{"formula": "TaSiGe2", "sg": "#115", "xc": "r2SCAN", "remark": "doubtful: the cell and its end members may not have kept one structure", "excess enthalpy over a mechanical mixture of F-43m SiGe and F-43m TaGe [meV atom⁻¹]": 171.7}